Computed values

With DFT-r2SCAN, we obtain for orthorhombic NbGeO4 in No. 65 a formation energy from the elements of -2.34 eV per atom.

With DFT-r2SCAN, we obtain for cubic PbHg3Te4 in No. 221 a unit cell dimension a of 6.215 Å, a crystallographic density Dx of 9.128 g/cm³ and an avg. NN distance rNN of 3.107 Å.